Simulation summary

MgAl2O4 spinel, Y substitutional on Mg by DFT-r2SCAN -> closest yttrium–oxygen distance, charge state +1 2.07 Å, Y displacement from the ideal lattice site, charge state +1 0.01 Å, closest yttrium–oxygen distance, charge state 0 2.10 Å, Y displacement from the ideal lattice site, charge state 0 0.04 Å